Calculated properties

La2Ir2Pt4Zn (C2/m)
functional: PBEsol
calculated bandgap: 0.0 eV

KZrTe$_2$, (11-20) slab, about 8 Å thick (on the ordered crystal's own axes), with Cs for the outermost K
functional: r2SCAN
DOS within ~0.2 eV of E$_F$: 0.549 states/eV per atom

Pt$_2$Ag(001) surface (P2$_1$/m), 8.3 Å film
functional: mBEEF
DOS within ~0.2 eV of E$_F$: 1.029 states/eV per atom

IrIn(010) surface (C2/m), 4.4 Å film
functional: r2SCAN
DOS within ~0.2 eV of E$_F$: 0.773 states/eV per atom

MgZr$_6$N (P-1), neutral magnesium-on-zirconium antisite defect (12-fold site), 24-atom cell
functional: PBEsol
DOS within ~0.4 eV of E$_F$: 0.974 states/eV per atom

SrCa3Cu2Sb2 (P-4m2)
functional: HSE12s
remark: doubtful: the gap is so narrow that the bands may be crossed or inverted
calculated bandgap: 0.1 eV

SmRh$_2$Ge$_2$ (I4/mmm)
functional: HISS
magnetic moment: 1.2 μB/atom

LaAg$_3$Sb$_2$ (P-3m1)
functional: r2SCAN
enthalpy of formation: -0.5 eV per atom

CrB-type ScSi (Cmcm), (100) surface, 4.0 Å film
functional: LDA
DOS within ~0.2 eV of E$_F$: 0.741 states/eV per atom

VHfNbC$_3$(11-20) surface (P3m1), 7.8 Å film
functional: PBEsol
DOS within ~0.2 eV of E$_F$: 0.402 states/eV per atom

K$_2$TiBr$_4$I$_2$(001) surface (C2/m), 12.5 Å film
functional: TPSS
remark: doubtful: it includes the strain energy of another functional's geometry
E$_{surf}$: 0.0 J/m²

GaAlSb$_2$ (C222), selenium substitutional on antimony, 1 in 16
functional: PBEsol
energy of substitution: -0.5 eV

Y$_8$IrZn$_2$(100) surface (C2/m), 8.4 Å film
functional: HSE06
DOS within ~0.2 eV of E$_F$: 0.845 states/eV per atom

Zr$_2$Ti$_3$Ir (R-3m)
functional: PBEsol
DOS within ~0.4 eV of E$_F$: 1.123 states/eV per atom

RuNi$_4$(010) surface (Immm), 5.3 Å film
functional: r2SCAN
remark: doubtful
E$_{vac}$ − E$_F$: 4.9 eV

CsPSSe$_2$(110) surface (Immm), 17.0 Å film
functional: PBEsol
conduction band minimum below the vacuum level: 3.5 eV

Ba$_2$Cu$_2$CoO$_2$S$_2$ (I4/mmm), neutral cobalt-site vacancy, 36-atom cell
functional: HSE06
total spin moment per cell: 7.081 Bohr magnetons
largest atomic spin magnetic moment: 2.565 Bohr magnetons

Nb3In (Pm-3n), Ga substituting for Nb, 1 in 24
functional: HSE12
DOS within ~0.4 eV of E$_F$: 0.767 states/eV per atom

YNi$_4$Sb$_2$(100) surface (P4$_2$/mnm), 11.1 Å film
functional: PBEsol+DMFT
max. long-lived d moment (PM state): 0.230 Bohr magnetons
instantaneous d-shell moment (maximum over sites): 1.001 Bohr magnetons
effective mass enhancement: 1.494

ZrPdGe(010) surface (P2$_1$/m), 3.9 Å film
functional: PBEsol
E$_{surf}$: 2.0 J/m²

ZrCoSi(001) surface (Pnma), 10.6 Å film
functional: r2SCAN
average distance from each atom to its closest neighbor: 2.417 Å
height difference between the highest and lowest nuclei in the film: 9.373 Å
shortest interatomic distance d$_{min}$: 2.241 Å

ScAgGe (P-6m2)
functional: PBEsol
DOS within ~0.4 eV of E$_F$: 0.383 states/eV per atom

La$_3$YIn$_4$ (P4/mmm), neutral yttrium-site vacancy, 32-atom cell, from the pure elements
functional: r2SCAN+SOC
remark: doubtful: it includes the strain energy of another functional's geometry
E$_f$: 1.6 eV

Zr$_6$MnSi$_2$ (P31m), neutral silicon-site vacancy, 27-atom cell
functional: SCAN+rVV10
DOS within ~0.4 eV of E$_F$: 1.041 states/eV per atom

La$_2$NiGa$_8$ (Cmmm), silicon substitutional on gallium (site 2 of 3), 1 in 24
functional: PBEsol
DOS within ~0.4 eV of E$_F$: 0.438 states/eV per atom

YAgAl$_4$Ge$_2$(11-20) surface (R-3m), 6.3 Å film
functional: HISS
remark: doubtful: it includes the strain energy of another functional's geometry
E$_{surf}$: 1.1 J/m²

Zr$_6$Ru$_2$Li$_3$Zn (I4mm)
functional: PBEsol
calculated bandgap: 0.0 eV

Y4CuAg3Se8 (P3m1)
functional: PBEsol
enthalpy of formation: -1.2 eV per atom

MnAu$_5$Ni$_6$ (Pmm2)
functional: BEEF-vdW
DOS within ~0.4 eV of E$_F$: 1.183 states/eV per atom
spin polarisation in the vicinity of the Fermi level: -28.54 %
largest atomic spin magnetic moment: 3.451 Bohr magnetons

KV$_3$Sb$_5$ (P6/mmm), silicon substitutional on antimony (3-fold site), 1 in 15
functional: LDA
remark: doubtful: it includes the strain energy of another functional's geometry
energy of substitution: 0.3 eV

TaTe$_4$I (P-1)
functional: HSE06+D3
atomic volume: 33 A^3/atom

Pb$_2$CdSeTe$_2$(010) surface (Imm2), 6.2 Å film
functional: r2SCAN
average distance from each atom to its closest neighbor: 2.882 Å
height difference between the highest and lowest nuclei in the film: 4.226 Å
shortest interatomic distance d$_{min}$: 2.809 Å